O vacancy in a TiN(001)/monoclinic HfO2(010)/TiN(001) stack, 7.2 angstrom from the electrode's outer atomic plane at interface no. 2, inside monoclinic HfO2, bonding partners 3 Hf, 9.4×10¹³ per square centimetre | DFT-r2SCAN (remark: one site in one model; not checked against measurements) | formation energy at the electrode's Fermi level (against O2 molecules): 6.88 eV | scavenging energy to move this site's O into the electrode (negative if favourable) (on an inner site of the electrode's N, which is pushed towards the interface or into it): 6.97 eV | scavenging energy to move this site's O into the electrode (negative if favourable) (in a vacancy of N that the electrode already has): 2.32 eV | energy to move this site's O to the nearer interface (negative if favourable): 1.01 eV